Simulation summary

The (110) surface plane of Zr4MnRh3 (No. 123) (9.1 Å thick) was studied in vdW-DF3-opt1 (remark: doubtful), where its electronic density of states near the Fermi level (within about 0.2 eV) equals 0.735 states/eV per atom.